## La5BiSe4 (I4/m)
PBEsol results
E_f: -1.8 eV per atom